{"formula": "H-terminated Ge(110) (one H per surface Ge atom)", "case": "etch step (*Ge)(*GeH)GeF2 + HF(g) + H2O(g) → (*GeH)GeF3 + *GeH + H2O(g) (HF breaking the Ge-Ge back bond, with H2O as the proton's relay; once the site has reacted with 1 HF), 1.36 nm² cell", "xc": "HSE06-D3(BJ)//r2SCAN+rVV10", "remark": "r2SCAN+rVV10 missed its lab check on barriers; a higher saddle may lie on the way; other bonds change too", "activation barrier relative to the adsorbed reactants [eV]": 4.30, "saddle-point energy relative to the separated-reactant asymptote [eV]": 3.36, "reverse activation energy relative to the adsorbed products [eV]": 2.78}
{"formula": "otherwise H-covered Ge(001)-2×1", "case": "reaction I* + H* → HI(g) (recombinative desorption) at the two atoms of one dimer (Ge-I and Sn-H), 2.56 nm² cell", "xc": "HSE06-D3(BJ)//r2SCAN+rVV10", "remark": "r2SCAN+rVV10 missed its lab check on barriers", "forward reaction barrier, E_a,fwd [eV]": 1.60, "reverse activation energy from the adsorbed products [eV]": 0.02, "maximum uphill energy along the full pathway through desorption, from any state to any later one [eV]": 2.14}
{"formula": "β-Si3N4(0001) terminated with 6.0 NH2 and 6.0 NH groups per nm²", "case": "reaction N-H* + YCp3 → N-Y(C5H5)2* + CpH (first ligand exchange), 1.50 nm² cell", "xc": "r2SCAN+rVV10", "remark": "this method missed its lab check on barriers", "energy barrier relative to the adsorbed reactants [eV]": 1.72, "saddle-point energy relative to the reactant asymptote [eV]": 0.63, "reverse activation energy relative to the adsorbed products [eV]": 0.65, "maximum rise in energy from any state to a later one on the full reaction and desorption profile [eV]": 1.75}
{"formula": "Si(100)-(2×1), with one H on each dimer atom", "case": "etch step (*Si)2(*SiH)SiBr + Br2(g) → (*Si)2SiBr2 + *SiHBr (Br2 breaking the Si-Si dimer bond), 1.18 nm² cell", "xc": "rev-vdW-DF2//r2SCAN+rVV10", "remark": "r2SCAN+rVV10 missed its lab check on barriers; a lower path may exist; for an etchant aimed at that atom, though a free one may go elsewhere", "activation barrier relative to the adsorbed reactants [eV]": 0.37, "saddle-point energy relative to the separated-reactant asymptote [eV]": -0.06, "overall forward barrier (maximum energy rise between any two states in reaction order) [eV]": 0.37}
{"formula": "non-crystalline Zr2Al2O7", "case": "reaction Zr-O + NH3 → Zr-NH2 + H-O of one molecule with one Zr-O bond, at one 2.17 Å bond picked as typical, with the attacked Zr bonded to 7 O, and the leaving O to 1 Al and 2 Zr at angles of 97° and 107° to the bond", "xc": "r2SCAN on r2SCAN+rVV10 geometries", "remark": "barely checked against measurements; a learned potential made the glass; other bonds change too; probably about 0.2 eV too low, to judge by coupled cluster on molecules; the search is unsure in glasses with a metal; includes the molecule's move from another atom, where it may react more easily; the attacked bond doesn't fully break", "E_TS − E(lowest state of the molecule beside the bond) [eV]": 2.10}
{"formula": "hydroxylated hexagonal La2O3(0001) at a coverage of 10.0 OH per nm²", "case": "reaction O-ZrCl3* + H2O → O-ZrCl2(OH)* + HCl (co-reactant's ligand exchange; following O-H* + ZrCl4 → O-ZrCl3* + HCl; the grafted Zr is bonded to one O and two OH of the surface), 1.20 nm² cell", "xc": "r2SCAN+rVV10", "remark": "this method missed its lab check on barriers; the barrier may be largely the molecule's release from another site", "activation barrier relative to the adsorbed state [eV]": 1.10, "ΔE_TS with reactants at infinite separation as reference [eV]": 0.13, "reverse barrier from an intermediate [eV]": 0.20, "maximum uphill energy along the full pathway through desorption, from any state to any later one [eV]": 1.59}
{"formula": "SiO2(101) (α-cristobalite, 4.9 single silanols/nm²)", "case": "reaction O-La(iPrCp)2* + H2O + H2O → O-La(iPrCp)(OH)* + iPrCpH + H2O (co-reactant's ligand exchange; following O-H* + La(iPrCp)3 → O-La(iPrCp)2* + iPrCpH; the grafted La is bonded to two O and two OH of the surface), 1.63 nm² cell", "xc": "r2SCAN+rVV10", "remark": "this method missed its lab check on barriers; a higher saddle may lie on the way", "energy barrier relative to the adsorbed reactants [eV]": 1.45, "saddle-point energy relative to the reactant asymptote [eV]": -0.27, "reverse activation energy relative to the adsorbed products [eV]": 0.74, "maximum rise in energy from any state to a later one on the full reaction and desorption profile [eV]": 2.21}
{"formula": "OH-covered a-InGaZnO4 with 6.9 OH nm⁻²", "case": "reaction O-H* + Ta(NMe2)5 → O-Ta(NMe2)4* + HNMe2 (first ligand exchange), 1.16 nm² cell", "xc": "RPBE//r2SCAN+rVV10", "remark": "r2SCAN+rVV10 missed its lab check on barriers; a barrierless path may exist; crowded by its periodic images; one patch of a glass that a learned potential made; the saddle may be that of another motion", "barrier height with respect to an intermediate [eV]": 0.26, "ΔE_TS with reactants at infinite separation as reference [eV]": 1.11}
{"formula": "clean InAs(001) β2(2×4)", "case": "reaction Zn(C2H5)2(g) → ZnC2H5* + C2H5* (dissociative adsorption) at the two atoms of one dimer (bare As and bare As), the dimer is a top one, 2.96 nm² cell", "xc": "RPBE//r2SCAN+rVV10", "remark": "r2SCAN+rVV10 missed its lab check on barriers; a lower path may exist", "activation barrier relative to the adsorbed state [eV]": 1.56, "ΔE_TS with reactants at infinite separation as reference [eV]": 1.90, "reverse barrier [eV]": 2.13, "max(E_j − E_i) over all states i and later states j of the reaction path [eV]": 1.90}
{"formula": "bare m-HfO2(-111)", "case": "reaction HfCl3* → HfCl2* + Cl* (further dissociation; following HfCl4 → HfCl3* + Cl*; the grafted Hf is bonded to two O of the surface), 1.31 nm² cell", "xc": "RPBE//r2SCAN+rVV10", "remark": "not checked against measurements", "energy barrier from a local minimum to a saddle point, largest along the path [eV]": 0.71}
{"formula": "bare GaAs(110)", "case": "etch step *Ga + *AsH2 + HCl(g) → *Ga-Cl + AsH3(g) (HCl turning AsH2 into AsH3; once the site has reacted with 2 HCl), 1.35 nm² cell", "xc": "rev-vdW-DF2//r2SCAN+rVV10", "remark": "not checked against measurements; a lower path may exist", "activation barrier relative to the adsorbed reactants [eV]": 0.65, "saddle-point energy relative to the separated-reactant asymptote [eV]": 0.18, "reverse activation energy relative to the adsorbed products [eV]": 0.38}
{"formula": "AlN(0001)-(2×2)-Al_ad, clean surface", "case": "reaction AlCl3(g) → AlCl2* + Cl* (dissociative adsorption; AlCl2 goes to the Al adatom and Cl to the Al rest atom) at an adatom and the nearest rest atom (bare Al and bare Al), 1.00 nm² cell", "xc": "HSE06-D3(BJ)//r2SCAN+rVV10", "remark": "r2SCAN+rVV10 missed its lab check on barriers; a barrierless path may exist; a lower path may exist; one fragment hasn't reached its own site; the saddle may be that of another motion", "activation barrier relative to the adsorbed state [eV]": 0.81, "ΔE_TS with reactants at infinite separation as reference [eV]": -2.89}
{"formula": "3C-SiC(001)-2×1 with H on all other surface sites", "case": "reaction BH2* → BH* + H* (decomposition of an adsorbed fragment; the group's H moves to a surface Si atom that is bonded to its site) at the two atoms of one dimer (Si-BH2 and bare Si), 1.52 nm² cell", "xc": "r2SCAN+rVV10", "remark": "this method missed its lab check on barriers; other bonds change too; the surface rearranged as it relaxed", "forward reaction barrier, E_a,fwd [eV]": 0.94, "reverse barrier [eV]": 1.09}
{"formula": "H/GaN(000-1)", "case": "reaction AlCH3(g) + H* → AlH(CH3)* (insertion in a surface bond) at a surface N atom, H on three top atoms in four, 1.05 nm² cell", "xc": "rev-vdW-DF2//r2SCAN+rVV10", "remark": "not checked against measurements", "activation barrier relative to the adsorbed state [eV]": 0.85, "ΔE_TS with reactants at infinite separation as reference [eV]": -0.71, "reverse barrier [eV]": 1.95}
{"formula": "bare m-ZrO2(001) surface", "case": "etch step PF3(g) → F (on 2 Zr) + PF2 (on 1 O and 1 Zr), with the surface's Zr-O parted (PF3 breaking its P-F bond), 1.07 nm² cell", "xc": "rev-vdW-DF2//r2SCAN+rVV10", "remark": "not checked against measurements; the surface is metastable, as it has a lower form", "activation barrier relative to the adsorbed state [eV]": 0.08, "saddle-point energy relative to the separated reactants [eV]": -0.55, "reverse barrier [eV]": 2.20, "largest cumulative energy rise between any state and a later one on the reaction pathway [eV]": 0.08}
{"formula": "otherwise clean (110)-oriented AlAs surface", "case": "reaction C(CH3)3* → H* + CH2C(CH3)2(g) (β-hydride elimination; the group's β H atom goes to the Al atom that bore the alkyl) at two bonded surface atoms (Al-C(CH3)3 and bare As), 1.36 nm² cell", "xc": "r2SCAN+rVV10", "remark": "not checked against measurements; a lower path may exist; the saddle covers only part of the step", "forward reaction barrier, E_a,fwd [eV]": 1.27, "reverse activation energy from the adsorbed products [eV]": 0.44}